one Ru atom on a free-standing pristine MoTe2 monolayer with the trigonal prismatic 1H structure, adsorption geometry, 63-atom sheet under periodic boundary conditions by r²SCAN+rVV10 → HOMO energy referenced to vacuum at the atom-bearing face -4.80 eV, E_LUMO vs. vacuum level on the side with the atom -3.99 eV
Ge2Ni3Sr (P63/mmc) by r2SCAN meta-GGA (remark: not checked against measurements) → ρλ along the a axis at constant λ 9.14 ×10⁻¹⁶ Ω m², (ρ₀λ)_c, constant mean free path 128 ×10⁻¹⁶ Ω m², direction-averaged ρ₀λ product (constant mean free path approximation) 13.2 ×10⁻¹⁶ Ω m²
otherwise H-covered 4H-SiC(0001) with bilayer steps, reaction SiHCl3(g) → SiHCl2* + Cl* (dissociative adsorption; SiHCl2 goes to the C atom and Cl to the Si atom) at an atom of a step's edge and a top atom bonded to it (bare C and bare Si), 2.62 nm² cell by ωB97M-V//r²SCAN+rVV10 (remark: not checked against measurements) → binding energy before reaction (negative if bound) -0.75 eV, reaction energy from separated reactants to product -2.84 eV
reaction MoCp(CO)2(NO)* → MoCp(CO)(NO)* + CO* on Mo(110) precovered with 11.4 O per nm², periodic surface cell of 1.75 square nanometres by harmonic transition-state theory on r²SCAN+rVV10//rev-vdW-DF2 (remark: the same calculation in rev-vdW-DF2 missed its lab check on clean surfaces' barriers; the layer rearranges into a higher form than its reference, and a lower one may exist; the layer has a lower arrangement that the search missed; the barrier may be too high, as the path starts above the reactants' lowest state) → log₁₀ of the forward rate constant kf (s⁻¹) at 200 °C 0.2, log₁₀ of the forward rate constant kf (s⁻¹) at 300 °C 2.3, log₁₀ of the forward rate constant kf (s⁻¹) at 400 °C 3.7, log10 of the backward rate constant in site⁻¹ s⁻¹ at 300 °C and unit coverages -5.0
rutile tin dioxide, Y at the Sn position, energetically preferred configuration in each charge state by HSEsol (remark: the supercell may bias an open shell's anisotropy; not checked against measurements) → gradient of formation energy against tensile biaxial strain, (001) plane, charge +1, p-type limit (EF at VBM) -141 meV/%, strain coefficient of the formation energy for uniaxial stress along [100], tension positive, charge state q = +1, EF = VBM -28 meV/%
amorphous SiO2 with 4.1 OH per nm², reaction [C4H10O2Si]H* + RuO4 → [C4H10O2Si]ORuO2(OH)* at a full inhibitor layer of butyltrihydroxysilane (bound by Si(nBu)(OH)3 + H* → SiC4H11O2* + H2O; 2.8 per nm²), less one molecule per cell,, 1.45 nm² cell, gas at 10 Pa by transition-state theory on HSE06-D3(BJ)//r²SCAN+rVV10 (remark: not checked against measurements; an unconfirmed saddle; its electronic state is in doubt; one patch of a glass that a learned potential made; the slab has a lower form; with estimated vibrations) → log10 of net reaction events per site per second at 150 °C, disregarding competing reactions -4.3, log10 of net reaction events per site per second at 250 °C, disregarding competing reactions -3.4, log10 of net reaction events per site per second at 350 °C, disregarding competing reactions -2.8
bare (111) face of copper, reaction Ru(EtCp)2 → Ru(EtCp)* + EtCp* (Ru(EtCp)2 = bis(ethylcyclopentadienyl)ruthenium) at a full inhibitor layer of 1-octanethiol (bound by OctSH → C8H17S* + ½ H2; 6.1 per nm²), less one molecule per cell,, 1.48 nm² periodic slab model by r²SCAN+rVV10 (remark: not checked against measurements; from a constrained structure, not a true saddle; the inhibitors move aside, over an unknown barrier) → ΔE‡ relative to the separated reactants 5.66 eV, activation energy Ea referenced to the adsorbed state 6.30 eV, ΔE‡ shift of the TS level by the inhibitor (inhibited − uninhibited, best site on each) 5.79 eV
elementary step CH2CH* + * → CH2C* + H* on Ir(111) by harmonic transition-state theory on r²SCAN+rVV10//rev-vdW-DF2 (remark: the same calculation in rev-vdW-DF2 missed its lab check on barriers) → log₁₀ of the forward rate constant kf (s⁻¹) at 200 °C 13.0, log₁₀ of the forward rate constant kf (s⁻¹) at 300 °C 13.1, log₁₀ of the forward rate constant kf (s⁻¹) at 400 °C 13.1, log10 of the backward rate constant in site⁻¹ s⁻¹ at 300 °C and unit coverages 6.8
one Sb atom on suspended single-layer 1T-PtS2 with a closest-spaced pair of V_S, one per face, at its final position after adsorption by r²SCAN+rVV10 → Bader charge on the Sb atom 0.73 e, m_Hirshfeld(Sb) 0.18 μB, M_tot 1 μB, shortest Sb–Pt distance d_min 2.60 Å
hexagonal La2O3 (P-3m1), B on O's site, on the 1a site with 6 La + 6 O neighbours at a mean 2.94 Å, in the growth that favours it most, with chemical potentials relative to the elements of -0.77 eV for B and -6.12 eV for O by r²SCAN with HSE06 band edges (remark: an unsure finite-size correction; not checked against measurements) → formation energy E_f of the defect with charge +5 for a Fermi level at the top of the valence band -14.18 eV, defect formation energy E^f for a mid-gap Fermi level -0.97 eV
InGaZnO4 (amorphous, low density, 5.24 g/cm³), Zn atom (bonded to 4 O; 3.43 Å from the defect) at an O vacancy holding two H (charge 0; as two H on metals; the missing O was bonded to 2 Ga and 1 Zn; nearest metals Ga at 1.7 Å, Ga at 1.9 Å, Zn at 3.4 Å, In at 3.9 Å and Ga at 4.1 Å) by LAK on r²SCAN geometries (remark: such values missed their lab check; a learned potential made the glass) → zinc-67 quadrupolar coupling C_Q 28.8 MHz
the reaction Rh(CH2CHCH2)(CO)2(g) + 1/2 NH3(g) → Rh(s) + 5/6 CH3CHCH2(g) + 1/2 HCN(g) + 2 CO(g) + 1/2 H2(g) by optB88-vdW//rev-vdW-DF2 (remark: this method missed its lab check, putting depositions too far uphill) → electronic contribution to the reaction energy 1.70 eV, Gibbs free energy of reaction at 200 °C and 1 bar partial pressure of each gas -0.07 eV, Gibbs free energy of reaction at 300 °C and 1 bar partial pressure of each gas -0.40 eV, Gibbs free energy of reaction at 400 °C and 1 bar partial pressure of each gas -0.72 eV
the reaction SiBrN(CH3)2* → N(CH3)2* + SiBr* on Si-terminated Mo3Si(110) by harmonic transition-state theory on RPBE//rev-vdW-DF2 → log₁₀ of the forward rate constant kf (s⁻¹) at 200 °C 7.1, log₁₀ of the forward rate constant kf (s⁻¹) at 300 °C 8.3, log₁₀ of the forward rate constant kf (s⁻¹) at 400 °C 9.2, log10 of the backward rate constant in site⁻¹ s⁻¹ at 300 °C and unit coverages 9.6
loss of H2O from BF2(OH2) to give BF2 in the gas phase by ωB97M-V//ωB97X-D3(BJ) (remark: not checked against measurements) → 0 K bond dissociation energy 0.22 eV
amorphous indium gallium zinc oxide with an atomic ratio of In:Ga:Zn = 1:3:6, Ga atom (bonded to 4 O; 3.54 Å from the defect) at an O vacancy holding one H (charge -1; as H on metal; the missing O was bonded to 1 Ga and 3 Zn; nearest metals Ga at 1.7 Å, Zn at 2.0 Å, Zn at 2.7 Å, Zn at 3.1 Å and Zn at 3.2 Å) by r2SCAN meta-GGA (remark: not checked against measurements; a learned potential made the glass; it may ionize in a larger cell; metals trap two of the electrons, and in HSE06 such forms are almost never as stable as charge +1; without the cell's charged background, about 0.2 eV higher per unit of positive charge; with the core hole its sign may differ) → Ga 1s XPS binding energy shift (initial-state approximation) referenced to the mean of all Ga sites in the defect-free film 0.62 eV, defect-induced initial-state shift in the Ga 1s binding energy of the same atom 0.03 eV
silicon-I, substitutional Bi impurity, 1E20 defects/cc, defect charge +1, free-carrier scattering off by PBEsol (partly with r²SCAN force constants) + T-matrix and Boltzmann transport (remark: the same calculation in r2SCAN missed its lab check on dopants that give free carriers; from a small supercell, whose images affect the defect strongly) → lattice thermal conductivity (LTC) at T = 200 K 66.4 W/(m K), lattice thermal conductivity (LTC) at T = 400 K 41.1 W/(m K), lattice thermal conductivity (LTC) at T = 600 K 29.9 W/(m K)